Task: estimate the transition-state theory on ωB97M-V//r²SCAN+rVV10 result for the etch step (*Ge)(*GeH)(*Si)SiH + HCl(g) → (*Ge)(*GeH)(*Si)SiCl + H2(g) (HCl replacing H) on Si0.5Ge0.5(100) 2×1 with a single H bonded to each dimer atom (starting geometry around one Si atom: bonds of 1.49 Å (Si-H), 2.36 Å (Si-Si), 2.40 and 2.45 Å (Si-Ge), in a cell of 1.22 nm²) (remark: r2SCAN+rVV10 missed its lab check on barriers; one random arrangement of the alloy).
Answer: log10 of the reaction rate per free site (s⁻¹) from the gas at 1 Torr and 25 °C -16.7, log10 of the reaction rate per free site (s⁻¹) from the gas at 1 Torr and 250 °C -8.1, log10 of the reaction rate per free site (s⁻¹) from the gas at 1 Torr and 600 °C -3.3, base-10 logarithm of the forward rate constant in s⁻¹ at 25 °C, with the adsorbed state as the initial state -10.2 and base-10 logarithm of the forward rate constant in s⁻¹ at 250 °C, with the adsorbed state as the initial state -0.6

Q: What does transition-state theory on RPBE//r²SCAN+rVV10 give for the reaction H2O(g) → OH* + H* (dissociative adsorption; OH goes to the Si adatom and H to the Si rest atom) at an adatom and the nearest rest atom (bare Si and bare Si) on clean Si(111)-2×2 with adatoms (1.54 nm² supercell) (remark: r2SCAN+rVV10 missed its lab check on barriers)?
A: The log10 of the reaction rate per free site (s⁻¹) from the gas phase at 1 Torr and 400 °C is 0.7, the log10 of the reaction rate per free site (s⁻¹) from the gas phase at 1 Torr and 600 °C is 1.1, the log10 of the reaction rate per free site (s⁻¹) from the gas phase at 1 Torr and 800 °C is 1.4 and the log10 of the reaction rate per free site (s⁻¹) from the gas phase at 1 Torr and 1000 °C is 1.6.

Q: What does transition-state theory on rev-vdW-DF2//r²SCAN+rVV10 give for the reaction O-Hf(NMe2)3* + H2O → O-Hf(NMe2)2(OH)* + HNMe2 (co-reactant's ligand exchange; following O-H* + Hf(NMe2)4 → O-Hf(NMe2)3* + HNMe2; the grafted Hf is bonded to two O of the surface) on hydroxylated monoclinic ZrO2(-111) with 4.5 bridging OH/nm² (1.33 nm² surface cell) (remark: r2SCAN+rVV10 missed its lab check on barriers; the barrier may be largely the molecule's release from another site)?
A: The log10 of the reaction rate per free site in s⁻¹ from the gas at 1 Torr and 200 °C is 0.6, the log10 of the reaction rate per free site in s⁻¹ from the gas at 1 Torr and 300 °C is 0.8, the log10 of the reaction rate per free site in s⁻¹ from the gas at 1 Torr and 400 °C is 1.0, the base-10 logarithm of the rate constant (s⁻¹) at 100 °C, with the adsorbed state as the initial state is -2.6, the base-10 logarithm of the rate constant (s⁻¹) at 200 °C, with the adsorbed state as the initial state is 0.7 and the base-10 logarithm of the rate constant (s⁻¹) at 300 °C, with the adsorbed state as the initial state is 2.8.

Task: estimate the transition-state theory on rev-vdW-DF2//r²SCAN+rVV10 result for the reaction H2S(g) → SH* + H* (dissociative adsorption) at the two atoms of one dimer (bare Ge and bare Ge) on otherwise hydrogen-terminated Ge(001) 2x1 surface (2.56 nm² surface cell) (remark: r2SCAN+rVV10 missed its lab check on barriers).
Answer: log10 of the reaction rate per free site in s⁻¹ from the gas at 1 Torr and 300 °C 4.8, log10 of the reaction rate per free site in s⁻¹ from the gas at 1 Torr and 400 °C 4.4, log10 of the reaction rate per free site in s⁻¹ from the gas at 1 Torr and 500 °C 4.1, base-10 logarithm of the rate constant (s⁻¹) at 300 °C, with the adsorbed state as the initial state 10.2, base-10 logarithm of the rate constant (s⁻¹) at 400 °C, with the adsorbed state as the initial state 10.5 and base-10 logarithm of the rate constant (s⁻¹) at 500 °C, with the adsorbed state as the initial state 10.6

Task: estimate the transition-state theory on r²SCAN+rVV10 result for the reaction PH3(g) → PH2* + H* (dissociative adsorption) at the two atoms of one dimer (bare Si and bare Si) on clean Si(001)-2×1 with one Sb atom just underneath the site (2.36 nm² surface cell) (remark: this method missed its lab check on barriers).
Answer: log10 of the reaction rate per free site in s⁻¹ from the gas at 1 Torr and 800 °C 4.6, log10 of the reaction rate per free site in s⁻¹ from the gas at 1 Torr and 1000 °C 4.3, base-10 logarithm of the rate constant (s⁻¹) at 400 °C, with the adsorbed state as the initial state 7.4, base-10 logarithm of the rate constant (s⁻¹) at 600 °C, with the adsorbed state as the initial state 8.6, base-10 logarithm of the rate constant (s⁻¹) at 800 °C, with the adsorbed state as the initial state 9.3 and base-10 logarithm of the rate constant (s⁻¹) at 1000 °C, with the adsorbed state as the initial state 9.8

Task: estimate the transition-state theory on ωB97M-V//r²SCAN+rVV10 result for the etch step (*N)Si(OH)3 + HCOOH(g) → *NH + Si(OCHO)(OH)3(g) (HCOOH breaking the last Si-N back bond; once the site has reacted with 2 H2O) on β-Si3N4(0001) surface with 6.0 NH2 and 6.0 NH groups per nm² (1.50 nm² surface cell) (remark: r2SCAN+rVV10 missed its lab check on barriers).
Answer: log10 of the reaction rate per free site (s⁻¹) from the gas at 1 Torr and 250 °C -8.3, log10 of the reaction rate per free site (s⁻¹) from the gas at 1 Torr and 600 °C -4.9, base-10 logarithm of the forward rate constant in s⁻¹ at 25 °C, with the adsorbed state as the initial state -15.6, base-10 logarithm of the forward rate constant in s⁻¹ at 250 °C, with the adsorbed state as the initial state -3.7 and base-10 logarithm of the forward rate constant in s⁻¹ at 600 °C, with the adsorbed state as the initial state 2.6

Task: estimate the transition-state theory on RPBE//r²SCAN+rVV10 result for the reaction O-HfCl3* + H2Se → O-HfCl2(SeH)* + HCl (co-reactant's ligand exchange; following O-H* + HfCl4 → O-HfCl3* + HCl; the grafted Hf is bonded to one O and one OH of the surface) on low-cristobalite SiO2(101) with 4.9 single silanol groups per square nanometre (1.63 nm² surface cell) (remark: r2SCAN+rVV10 missed its lab check on barriers; a lower path may exist; the products lie above the transition state).
Answer: log10 of the reaction rate per free site in s⁻¹ from the gas at 1 Torr and 100 °C -10.9, log10 of the reaction rate per free site in s⁻¹ from the gas at 1 Torr and 200 °C -8.3, log10 of the reaction rate per free site in s⁻¹ from the gas at 1 Torr and 300 °C -6.6 and log10 of the reaction rate per free site in s⁻¹ from the gas at 1 Torr and 400 °C -5.4

Task: estimate the transition-state theory on HSE06-D3(BJ)//r²SCAN+rVV10 with a CCSD(T) cluster correction result for the reaction Si2H6(g) → SiH3* + SiH3* (dissociative adsorption) at the two atoms of one dimer (bare Si and bare Si) on Si0.75Ge0.25(001)-(2×1):H, with the reaction site excluded from the H coverage (2.41 nm² surface cell) (remark: r2SCAN+rVV10 missed its lab check on barriers; one random arrangement of the alloy).
Answer: log10 of the reaction rate per free site in s⁻¹ from the gas at 1 Torr and 400 °C 0.6, log10 of the reaction rate per free site in s⁻¹ from the gas at 1 Torr and 600 °C 0.9, log10 of the reaction rate per free site in s⁻¹ from the gas at 1 Torr and 800 °C 1.1, log10 of the reaction rate per free site in s⁻¹ from the gas at 1 Torr and 1000 °C 1.3, base-10 logarithm of the rate constant (s⁻¹) at 400 °C, with the adsorbed state as the initial state 8.7 and base-10 logarithm of the rate constant (s⁻¹) at 600 °C, with the adsorbed state as the initial state 9.5

Q: What does transition-state theory on RPBE//r²SCAN+rVV10 give for the reaction PH3(g) → PH2* + H* (dissociative adsorption; PH2 goes to the Ga atom and H to the As atom) at two top atoms that surface each other across a trough (bare Ga and bare As) on clean GaAs(110) surface (1.35 nm² surface cell) (remark: r2SCAN+rVV10 missed its lab check on barriers)?
A: The log10 of the reaction rate per free site in s⁻¹ from the gas at 1 Torr and 400 °C is -1.4, the log10 of the reaction rate per free site in s⁻¹ from the gas at 1 Torr and 550 °C is -0.7 and the log10 of the reaction rate per free site in s⁻¹ from the gas at 1 Torr and 700 °C is -0.2.

Task: estimate the transition-state theory on ωB97M-V//r²SCAN+rVV10 result for the ligand transfer F* + HCl → Cl* + HF, which hands Cl to the added Hf atom (originally bonded to 6 F) on HfF4(100) with an extra HfF4 formula unit (1.52 nm² surface cell) (remark: r2SCAN+rVV10 missed its lab check on barriers; the products lie above the transition state).
Answer: log10 of the reaction rate per free site (s⁻¹) from the gas at 1 Torr and 150 °C 2.5, log10 of the reaction rate per free site (s⁻¹) from the gas at 1 Torr and 250 °C 2.4, log10 of the reaction rate per free site (s⁻¹) from the gas at 1 Torr and 350 °C 2.4, base-10 logarithm of the forward rate constant in s⁻¹ at 150 °C, with the adsorbed state as the initial state 7.8, base-10 logarithm of the forward rate constant in s⁻¹ at 250 °C, with the adsorbed state as the initial state 8.8 and base-10 logarithm of the forward rate constant in s⁻¹ at 350 °C, with the adsorbed state as the initial state 9.5

Q: What does transition-state theory on RPBE//r²SCAN+rVV10 give for the etch step ClF3(g) → ClF2 (near the surface, with no covalent bond to it) + F (on 1 C), where the ClF2 is held as an anion (ClF3 breaking its Cl-F bond) on free sheet of graphene (1.30 nm² surface cell) (remark: not checked against measurements)?
A: The log10 of the reaction rate per free site (s⁻¹) from the gas at 1 Torr and 25 °C is -2.5, the log10 of the reaction rate per free site (s⁻¹) from the gas at 1 Torr and 250 °C is -0.1, the log10 of the reaction rate per free site (s⁻¹) from the gas at 1 Torr and 600 °C is 1.4 and the log10(k/s⁻¹) from the start of the reaction path at 25 °C is 7.1.

Q: What does transition-state theory on rev-vdW-DF2//r²SCAN+rVV10 give for the reaction SiH2Cl2(g) → SiH2Cl* + Cl* (dissociative adsorption) at the two atoms of one dimer (bare Si and bare Si) on Si(001)-(2×1) with spectator H adatoms and a single C atom in the closest equivalent top-layer site without a direct bond to the reaction site (2.36 nm² surface cell) (remark: r2SCAN+rVV10 missed its lab check on barriers)?
A: The log10 of the reaction rate per free site in s⁻¹ from the gas at 1 Torr and 400 °C is 2.8, the log10 of the reaction rate per free site in s⁻¹ from the gas at 1 Torr and 600 °C is 2.5, the log10 of the reaction rate per free site in s⁻¹ from the gas at 1 Torr and 800 °C is 2.4, the log10 of the reaction rate per free site in s⁻¹ from the gas at 1 Torr and 1000 °C is 2.3, the base-10 logarithm of the rate constant (s⁻¹) at 400 °C, with the adsorbed state as the initial state is 10.6 and the base-10 logarithm of the rate constant (s⁻¹) at 600 °C, with the adsorbed state as the initial state is 10.8.

Task: estimate the transition-state theory on rev-vdW-DF2//r²SCAN+rVV10 result for the etch step *NH + HBr(g) → Br (on 1 Al) + *NH-H (HBr splitting its H-Br bond) on AlN(10-10) surface passivated with one fluorine atom on every top-layer aluminum and one hydrogen atom on every top-layer nitrogen (0.93 nm² surface cell) (remark: not checked against measurements).
Answer: log10 of the reaction rate per free site in s⁻¹ from the gas phase at 1 Torr and 25 °C -29.7, log10 of the reaction rate per free site in s⁻¹ from the gas phase at 1 Torr and 250 °C -16.0, log10 of the reaction rate per free site in s⁻¹ from the gas phase at 1 Torr and 600 °C -8.7, log10 of the forward rate constant (s⁻¹) at 25 °C, starting from the adsorbed reactant -26.1, log10 of the forward rate constant (s⁻¹) at 250 °C, starting from the adsorbed reactant -10.1 and log10 of the forward rate constant (s⁻¹) at 600 °C, starting from the adsorbed reactant -1.6

Q: What does transition-state theory on RPBE//r²SCAN+rVV10 give for the ligand transfer F* + AlCl3 → Cl* + AlFCl2, which hands Cl to a top Al atom (originally bonded to 3 O and 3 F) on fluorinated alpha-Al2O3(0001), 15.3 F/nm² (1.37 nm² surface cell) (remark: r2SCAN+rVV10 missed its lab check on barriers; a surface atom is also pulled from its site; the products lie above the transition state; this method's largest rise lies between other states)?
A: The log10 of the reaction rate per free site (s⁻¹) from the gas at 1 Torr and 150 °C is -21.0, the log10 of the reaction rate per free site (s⁻¹) from the gas at 1 Torr and 250 °C is -16.7 and the log10 of the reaction rate per free site (s⁻¹) from the gas at 1 Torr and 350 °C is -13.8.

Q: What does transition-state theory on RPBE//r²SCAN+rVV10 give for the reaction SiH4(g) → SiH3* + H* (dissociative adsorption) at the two atoms of one dimer (bare Si and bare Si) on clean Si0.25Ge0.75(001) 2x1 (2.51 nm² surface cell) (remark: r2SCAN+rVV10 missed its lab check on barriers; one random arrangement of the alloy)?
A: The log10 of the reaction rate per free site in s⁻¹ from the gas at 1 Torr and 300 °C is -1.0, the log10 of the reaction rate per free site in s⁻¹ from the gas at 1 Torr and 400 °C is -0.4 and the log10 of the reaction rate per free site in s⁻¹ from the gas at 1 Torr and 500 °C is 0.0.